DFT results

[BEEF-vdW] TiRuCoGa (space group F-43m), at 2 GPa: lowest zone-center optical phonon frequency (negative if imaginary) = 223.0 cm^-1
[TPSSh] TiIrBi (space group F-43m): calculated electronic band gap = 1.3 eV
[DFT-PBEsol] LaYInGa (space group P4mm): electronic density of states near the Fermi level (within about 0.2 eV) = 0.617 states/eV per atom, mean Fermi velocity ⟨v_F⟩ = 3.600 10⁵ m/s, G_VRH = 28.13 GPa, Young's modulus E in the Hill approximation = 73.26 GPa, elastic stiffness constant C11 = 78.17 GPa, elastic stiffness constant C12 = 51.32 GPa
[DFT-PBEsol] Ag2CoSn (space group P6_3/mmc): elastic stiffness constant C13 = 69.21 GPa, elastic stiffness constant C33 = 191.4 GPa, elastic stiffness constant C44 = 29.75 GPa, VRH Poisson's ratio = 0.356, aggregate compressional wave velocity V_P = 4.205 km s⁻¹, transverse sound velocity v_t of the polycrystalline aggregate = 1.986 km s⁻¹